Simulation summary

r2SCAN predicts that Zr₆MnBi₂ (P6̄2m) has a B0 of 99 GPa.
r2SCAN predicts that Hf4BN3 (R-3m) has a B0 of 244 GPa.